First-principles data

MgTiAu4 (P4/mmm, tetragonal) / PET-OMAD-S (machine-learned potential) / GH 31.69 GPa / Young's modulus (Voigt–Reuss–Hill average) 88.18 GPa / elastic stiffness constant C11 143.5 GPa / elastic stiffness constant C12 139.0 GPa / elastic stiffness constant C13 111.3 GPa / elastic stiffness constant C33 215.3 GPa
CuAsF5 (C2/c, monoclinic), 2D sheet, 2 layers / r2SCAN+D4 (remark: not the ground state) / net magnetization 0.14 Bohr magnetons per atom
(110) Ta4NbIr5 surface (P4/mmm, tetragonal), 8.1 Å film / HSE06 (remark: doubtful) / mean density of states in a window of roughly ±0.2 eV centred on EF 0.676 states/eV per atom
ZrMoSe4 (Cm), sheet, 2 layers / HSE03 / calculated band gap 0.51 eV
Ga3Al4N7 (C2/m, monoclinic), germanium substituting for aluminum (GeAl) (site 2 of 2), 1 in 16 / r2SCAN / unit-cell parameter a 9.256 Å / b lattice parameter 4.136 Å / length of lattice vector c 6.542 Å / average of the 6 shortest interatomic distances from the doping site 2.083 Å / per-atom volume change ΔV/V0 1.284 %
Sr2Ca2SbBiO (I4mm, tetragonal), arsenic substituting for bismuth (AsBi), 1 in 5 / HSE06 / calculated largest gap near EF 1.410 eV / calculated gap between the highest occupied and lowest unoccupied levels 1.410 eV
(010) Li3SbNi2O6 surface (C2/m, monoclinic), 8.9 Å film / PBEsol / max. atomic spin moment ms 1.550 μB
Mg6ZnIn2 (P-62m, hexagonal) / r2SCAN+rVV10 / mean density of states in a window of roughly ±0.2 eV centred on EF 0.413 states/eV per atom
MgY6Ru5 (C2/m, monoclinic), palladium substituting for ruthenium (PdRu) (site 3 of 3), 1 in 10 / HSE06 / mean density of states in a window of roughly ±0.4 eV centred on EF 0.421 states/eV per atom
Ag2WSe4 (I-42m, tetragonal), 2D sheet, 2 layers / vdW-DF3-opt1 / CBM depth below vacuum 4.23 eV
Zn4Ge4TeSe3 (P3m1, trigonal) / HSE06 (remark: doubtful: this method may have relaxed the cell to another structure than the given one) / ΔEf 0.01 eV atom⁻¹
HgZn2SSe2 (Imm2, orthorhombic), phosphorus substituting for selenium (PSe) (next to 2 Hg and 2 Zn), 1 in 10 / vdW-DF3-opt2 (remark: doubtful: it includes the strain energy of another functional's geometry) / energy of substitution 1.37 eV